Co2Ni5Pt4 [Cm, #8]; HSE06; total magnetic moment per atom: 0.90 μB per atom
FeNi3Pt [Imm2, #44]; HSE06; total magnetic moment per atom: 1.27 μB per atom
Dy2MgS3 [P-3m1, #164]; PBEsol; total magnetic moment per atom: 1.49 μB per atom
C12H20CoN2O12 [C2/m, #12]; HLE16; total magnetic moment per atom: 0.06 μB per atom
Co6NiRh4Ru [P-1, #2]; r2SCAN; total magnetic moment per atom: 1.35 μB per atom
CrN4Sc3 [P2/c, #13]; r2SCAN; total magnetic moment per atom: 0.00 μB per atom
Ag8Al3CoTi4 [P4/mmm, #123], at a pressure of 8 GPa; PBEsol (remark: doubtful); total magnetic moment per atom: 0.02 μB per atom
CdMgMn4S2Se4 [P1, #1]; HSE06 (remark: not the ground state); total magnetic moment per atom: 1.67 μB per atom
CsCoCl3 [P63/mmc], +1.5% biaxial strain in the (0001) plane; LDA; total magnetic moment per atom: 0.60 μB per atom
RuCo4Si5 [Cmmm]; LDA (VWN); total magnetic moment per atom: 0.12 μB per atom
CuNiRh6 [C2/m, #12]; PBEsol; total magnetic moment per atom: 0.14 μB per atom
LaMnO6Sb [P312, #149], at a pressure of 9 GPa; HISS; total magnetic moment per atom: 0.33 μB per atom
GaMnNi2 [I4/mmm, #139]; TPSS; total magnetic moment per atom: 1.03 μB per atom; vs experimental value: GaMnNi2 (martensite): saturation moment per atom = 1 μB (approximate, read from composition map)
V2FeC2 [Cmc21]; MS-B86bl; total magnetic moment per atom: 0.35 μB per atom
HfTe8VZr2 [C2/m, #12]; LDA; total magnetic moment per atom: 0.12 μB per atom
O4SnV [Pmc2_1, #26]; PBEsol; total magnetic moment per atom: 0.17 μB per atom
Br3RbV [P6_3/mmc, #194]; PBEsol0; total magnetic moment per atom: 0.60 μB per atom
corundum-type V2O3 [R-3c], +2.25% shear strain between [0001] and [11-20]; r2SCAN; total magnetic moment per atom: 0.80 μB per atom
ZrV2SiC4 [P3m1], on the lattice of ZrMo2SiC4; MS-PBEl; total magnetic moment per atom: 0.25 μB per atom
FeO6Sc3 [Cmc2_1, #36]; r2SCAN (remark: not the ground state); total magnetic moment per atom: 0.50 μB per atom
Br3Cs2I3Mo [P-3m1, #164]; r2SCAN; total magnetic moment per atom: 0.22 μB per atom
O4Sr2V [I4/mmm, #139], at the lattice parameters of Sr2SiO4; PBEsol; total magnetic moment per atom: 0.12 μB per atom
CoGd6Te2 [P-62m, #189], under uniaxial strain of -3% in the [0001] direction; HSE06 (remark: doubtful); total magnetic moment per atom: 5.15 μB per atom
CuFePt [Imm2, #44], FM configuration; r2SCAN; total magnetic moment per atom: 1.17 μB per atom
Fe2O9Sr3Ti [P4/mmm, #123], under uniaxial strain of -0.8% in the [110] direction; PBEsol; total magnetic moment per atom: 0.44 μB per atom
Fe5Si [P-62m, #189]; OFR2; total magnetic moment per atom: 0.81 μB per atom
CeMn3B2 [P6/mmm]; WC; total magnetic moment per atom: 0.65 μB per atom
PtNi7 [P-6m2], +2.4% biaxial strain in the (0001) plane; LDA; total magnetic moment per atom: 0.60 μB per atom
Co3Ni7 [Amm2, #38], under uniaxial strain of +1% in the [100] direction; rMS-RPBEl; total magnetic moment per atom: 1.01 μB per atom
FeHfPd6 [P4/mmm, #123]; HSE03 (remark: not the ground state); total magnetic moment per atom: 0.56 μB per atom
Fe4ReTi [F-43m, #216], at the lattice parameters of TiMnFe4; PBEsol; total magnetic moment per atom: 0.75 μB per atom
Mn2MoNiO6 [R3, #146]; r2SCAN (remark: doubtful); total magnetic moment per atom: 0.80 μB per atom